Simulation summary

hexagonal lanthanum oxide [P$\bar{3}$m1], La-site Y adjacent to a native O interstitial, charge -2, at a 4-fold site of O, C1 symmetry by HSE06 at r²SCAN's lattice (remark: the structure may be metastable in r2SCAN) -> d(O–Y) at the defect 2.200 angstrom